single Mo adatom on Al(111) with Zn in a quarter of its top layer / r2SCAN+rVV10 (remark: a lower site may have been missed; the adatom is metastable, as it's lower once it enters or rearranges the surface; the adatom is partly embedded, or the surface buckles under it; functionals disagree on its spin; the added element's arrangement is assumed) / exchange-reaction energy with a surface atom: -3.107 eV